- individual phosphorus adatom on the surface of monolayer 1T-ZrS<sub>2</sub>: r2SCAN+rVV10 d<sub>min</sub>(adatom–S) at the lowest-energy adsorption site 2.08 Å, height h at the preferred adsorption site, above the top atom of the clean surface 1.49 Å, Bader charge at the most stable site 0.22 e, adatom spin moment magnitude (Hirshfeld) at the preferred adsorption site 0.68 μB